{"formula": "ZrTiSn2Se2", "sg": "P4mm", "xc": "PBEsol+SOC", "remark": "doubtful: it includes the strain energy of another functional's geometry", "formation energy [eV per atom]": -0.73}
{"formula": "SnCr3", "sg": "Pm-3n, no. 223", "xc": "BEEF-vdW", "formation energy [eV per atom]": 0.29}
{"formula": "Pb3CoMn2", "sg": "Cmmm, no. 65", "xc": "PET-OMat-S (machine-learned potential)", "formation energy [eV per atom]": 0.26}
{"formula": "Sn2Ag4MgSr", "sg": "R-3m, no. 166", "xc": "OFR2", "remark": "doubtful: it includes the strain energy of another functional's geometry", "formation energy [eV per atom]": -0.20}
{"formula": "Ba3SrPb2O8", "sg": "Amm2", "xc": "MACE-MPA-0 (machine-learned potential)", "formation energy [eV per atom]": -2.11}
{"formula": "ordered NaBa0.5Sr0.25Ca0.25Bi", "sg": "C2/m, no. 12", "xc": "PBEsol", "formation energy [eV per atom]": -0.72}
{"formula": "Sr6CTeCl6", "sg": "P4/mmm, no. 123", "xc": "GAM", "formation energy [eV per atom]": -1.50}
{"formula": "PdAgSn6", "sg": "P-1", "xc": "PET-OMat-S (machine-learned potential)", "formation energy [eV per atom]": -0.10}
{"formula": "CeNiPb", "sg": "P63/mmc", "xc": "PBEsol", "formation energy [eV per atom]": -0.30}
{"formula": "AgCuC8As6", "sg": "Cm, no. 8", "xc": "r2SCAN+D3(BJ)", "formation energy [eV per atom]": 0.69}
{"formula": "P2S7", "sg": "P-1, no. 2", "xc": "rev-vdW-DF2", "formation energy [eV per atom]": -0.23}
{"formula": "ZnMnPbF6", "sg": "P312, no. 149", "xc": "HSE06", "formation energy [eV per atom]": -2.61}